Calculated properties

| crystal | system | theory | remark | ε(-1/-2) − E_VBM, In₀.₅Ga₀.₅As [eV] |
|---|---|---|---|---|
| gallium vacancy near the interface of Al₂O₃ with the (110) surface of In₀.₅Ga₀.₅As | 1.0 Å into the In0.5Ga0.5As from interface 1, the upper (110) face of In0.5Ga0.5As against Al2O3, at a site bonded to 3 As + 1 O | TASK | one site in one model; one charge is only metastable; includes a wider rearrangement of the stack; the carrier is trapped on other atoms nearby; not converged with the cell's size; the same calculation in HSE06 missed its lab check | 1.10 |